Computed values

GeH₄ adsorbed on H-terminated Si(100)-(2×1) with one H per dimer atom, associative (non-dissociative) adsorption at 0.85 nm⁻²
functional: r²SCAN+rVV10
remark: not checked against measurements
adsorption energy (negative if bound): -0.19 eV

adsorbed N(CH₃)₃ on Al-terminated θ-CuAl₂(001)
functional: optB88-vdW//rev-vdW-DF2
remark: the same calculation in rev-vdW-DF2 missed its lab check
adsorption energy (negative if bound): -1.04 eV
formation energy (against CH4(g), NH3(g) and H2(g)): 1.57 eV